First-principles data

Q: What does GGA-PBE give for the (100) surface of ZrHfO4 (I-4m2) (8.0 Å film)?
A: The valence band maximum below the vacuum level is 6.72 eV.

Q: What does GGA-PBE give for a (010) slab of orthorhombic Hg3 Se2 Te1 (Imm2, orthorhombic) (13.6 Å thick layer)?
A: The valence band maximum below the vacuum level is 5.16 eV.

Task: estimate the GGA-PBEsol result for a (100) slab of wurtzite-derived MgGeN2 (11.0 Å thick layer).
Answer: valence band maximum below the vacuum level 4.89 eV

Task: estimate the GGA-PBEsol result for the (010) surface of ScCu3In2O6 (C2/m) (9.8 Å film).
Answer: valence band maximum below the vacuum level 4.46 eV

Q: What does HSE give for a nanosheet of monoclinic Bi1 Ge1 Sb1 Te4 (C2/m, monoclinic) (1 monolayer)?
A: The valence band maximum below the vacuum level is 5.32 eV.

Task: estimate the GGA-PBEsol result for a nanosheet of Ge1 Sb6 Sn2 Te12.
Answer: valence band maximum below the vacuum level 4.82 eV

Task: estimate the GGA-PBEsol result for the (010) surface of ScAlN2 (Cm) (15.4 Å film).
Answer: valence band maximum below the vacuum level 3.97 eV

Q: What does r²SCAN give for a (11-20) slab of trigonal Cr1 Hf1 N3 Nb1 (P3m1, trigonal) (9.5 Å thick layer) (remark: doubtful)?
A: The valence band maximum below the vacuum level is 3.49 eV.

Task: estimate the revTPSS result for a (10-11) slab of trigonal Li2 N2 Sn1 (P-3m1, trigonal) (7.6 Å thick layer).
Answer: valence band maximum below the vacuum level 3.81 eV

Q: What does GGA-PBE give for a (0001) slab of ilmenite LiNbO3 (9.5 Å thick layer)?
A: The valence band maximum below the vacuum level is 6.95 eV.

Q: What does HSE06+D4 give for a nanosheet of tetragonal H1 Li1 O1 (P4/nmm, tetragonal) (4 monolayers)?
A: The valence band maximum below the vacuum level is 6.05 eV.

Q: What does GGA-PBEsol give for a (11-20) slab of rhombohedral GeTe (8.4 Å thick layer)?
A: The valence band maximum below the vacuum level is 4.80 eV.

Q: What does r²SCAN give for the (001) surface of pyrite-type PtSb2 (Pa-3) (13.1 Å film)?
A: The valence band maximum below the vacuum level is 4.80 eV.

Q: What does revPBE give for the (11-20) surface of B2NP (P3m1) (8.6 Å film)?
A: The valence band maximum below the vacuum level is 4.53 eV.

Task: estimate the HSE06@PBE result for a (11-20) slab of trigonal ordered In0.75Al0.25P (P3m1, trigonal) (10.2 Å thick layer).
Answer: valence band maximum below the vacuum level 5.78 eV

Q: What does GGA-PBE give for a (100) slab of monoclinic Se1 Te5 (C2, monoclinic) (17.5 Å thick layer)?
A: The valence band maximum below the vacuum level is 5.00 eV.

Task: estimate the GGA-PBEsol result for a (100) slab of tetragonal ordered Sn0.5Si0.5O2 (P-42_1m, tetragonal) (4.5 Å thick layer).
Answer: valence band maximum below the vacuum level 7.98 eV

Task: estimate the DFT-LDA result for the (001) surface of MgTiO3 (C2/m) (17.8 Å film).
Answer: valence band maximum below the vacuum level 8.39 eV

Task: estimate the GGA-PBE result for a nanosheet of ordered GaSe0.5S0.5 (remark: doubtful).
Answer: valence band maximum below the vacuum level 6.19 eV

Task: estimate the GGA-PBEsol result for the Br_I defect in a sheet of Cl2 I1 P1 Sc2 (substituted fraction x = 1/4).
Answer: valence band maximum below the vacuum level 4.65 eV

Task: estimate the AM05 result for a (11-20) slab of rhombohedral ordered CdS0.8Se0.2 (R3m, rhombohedral) (8.3 Å thick layer).
Answer: valence band maximum below the vacuum level 5.80 eV

Task: estimate the revPBE+D3(BJ) result for a nanosheet of Ge4 H1.
Answer: valence band maximum below the vacuum level 4.32 eV

Q: What does DFT-LDA give for a (10-11) surface slab of Te (ca. 10 Å thick, outermost tellurium exchanged for sulfur)?
A: The valence band maximum below the vacuum level is 5.52 eV.

Q: What does GGA-PBE give for a nanosheet of Bi3 Sb1 Se4 Te2?
A: The valence band maximum below the vacuum level is 5.76 eV.